Simulation summary

compound & space group & case & theory & remark & result \\
\hline
Zr3Sn2Se8 & C2/m & hydrogen interstitial defect & HSE & - & transition level above valence band (+1/0) 0.90 eV; transition level below conduction band (+1/0) 0.00 eV \\
PbCrO(BO3) & Pnma & (101) slab, O-terminated, with B, Pb, 2 O, Pb and O beneath & r2SCAN+U & - & surface energy 1.0 J/m2 \\
Bi2IrSe4Cl & C2/m & - & r2SCAN+rVV10 & - & layer thickness between outermost nuclei 3.03 Å; layer spacing in the crystal 4.15 Å; shortest contact between layers 3.29 Å \\
alpha-quartz GeO2 & P3121 & Si on Ge's site next to a vacancy of Ge & r²SCAN & Si_Ge–v_Ge(0) has rearranged away from the named sites; the host may rearrange around Si_Ge–v_Ge(0); the host may rearrange around Si_Ge–v_Ge(-2); Si_Ge–v_Ge can rearrange into a lower defect & transition level above valence band (0/-2) 2.78 eV \\
NiPtBi & P-3m1 & - & r2SCAN+rVV10 & - & nearest neighbours (Ni–Ni) 2.35 Å; nearest neighbours (Ni–Pt) 2.62 Å; nearest neighbours (Pt–Bi) 2.72 Å \\
zinc-blende InP & F-43m & K on In's site & r2SCAN+rVV10 with HSE06 band edges & further charges may be stable & unpaired electrons (charge 0) 0.00; unpaired electrons (charge -1) 1; unpaired electrons (charge -2) 0.00 \\
zirconium(IV) pyrophosphate & Pnnm & sulfur atom occupying an oxygen lattice site, 8h site at (0.2, 0.93, 0.27) & r2SCAN with HSE06 band edges & further charges may be stable; The perfect crystal gains by a distortion that a defect or a carrier set off in another calculation, so it is probably unstable at 0 K, and these numbers are for the undistorted form & unpaired electrons (charge +2) 0.00; unpaired electrons (charge +1) 1; unpaired electrons (charge 0) 0.00 \\
orthorhombic germanium disulphide & Fdd2 & hydrogen interstitial defect & r2SCAN+rVV10 with HSE06 band edges & - & transition level above valence band (+1/-1) 2.17 eV; transition level below conduction band (+1/-1) 1.36 eV \\
uranyl dichloride & Pnma & hydrogen interstitial defect & r2SCAN with HSE06 band edges & - & emission width at 300 K (electron capture at charge +1) 0.47 eV \\
boron subphosphide & R-3m & selenium atom occupying a phosphorus lattice site & r2SCAN with HSE06 band edges & further charges may be stable & emission width at 300 K (hole capture at charge 0) 0.38 eV \\
lanthanum metaborate & C2/c & nitrogen atom occupying an oxygen lattice site, frac. coords [0.11, 0.11, 0.72], Wyckoff symbol 8f & HSE & - & transition level above valence band (0/-1) 2.57 eV; transition level below conduction band (0/-1) 4.83 eV \\
BaNdGaO4 & P212121 & N on O's site, site 4a at 0.16 0.75 0.47 & r2SCAN with HSE06 band edges & - & unpaired electrons (charge +3) 2; unpaired electrons (charge +2) 1; unpaired electrons (charge +1) 0.00; unpaired electrons (charge 0) 1; unpaired electrons (charge -1) 0.00 \\
Ag3TaS4 & P-43m & hydrogen interstitial defect & r2SCAN+rVV10 with HSE06 band edges & further charges may be stable & zero phonon line (hole capture at charge -1) 1.40 eV; relaxation energy (hole capture at charge -1) 0.19 eV; mean phonon energy (hole capture at charge -1) 89 meV; classical barrier to nonradiative capture (hole capture at charge -1) 1.96 eV; emission peak if radiative (hole capture at charge -1) 1.21 eV; emission width at 300 K (hole capture at charge -1) 0.31 eV \\
ZnC6H2O4N2·2H2O & P-1 & vacant nitrogen site & r2SCAN+rVV10 with HSE06 band edges & further charges may be stable & zero phonon line (hole capture at charge -1) 2.33 eV; relaxation energy (hole capture at charge -1) 0.66 eV; mean phonon energy (hole capture at charge -1) 129 meV; classical barrier to nonradiative capture (hole capture at charge -1) 1.07 eV; emission peak if radiative (hole capture at charge -1) 1.68 eV; emission width at 300 K (hole capture at charge -1) 0.69 eV \\
Bi3GaS6 & Cmc21 & S on Bi's site, site 8b at 0.19 0.4 0.07, in the growth that favours it most & r2SCAN+rVV10 with HSE06 band edges & further charges may be stable & formation energy with Fermi level in mid gap 0.84 eV \\
MgB & R-3m & (10-11) slab, Mg-terminated, with Mg beneath & r²SCAN & - & work function 3.3 eV \\